Computed values

| Compound | Space group | System | Method | Result |
|---|---|---|---|---|
| C11b Hf2Cu | - | (101) slab | r2SCAN | specific surface energy 2.22 J/m^2 |
| MgBe15Se8S8 | Fmm2 | - | r2SCANh | computed band gap E_g 3.49 eV |
| La16CoCu15Sb32 | I-42m | - | r2SCAN+rVV10 | ρ_calc 7.47 g cm⁻³; energy relative to competing phases 7 meV per atom; cohesive energy 4.34 eV per atom; density of states at the Fermi level 0.33 per eV per atom |
| PtIn15Se16S8 | Cm | - | r2SCAN+rVV10 | E_form -0.56 eV per atom |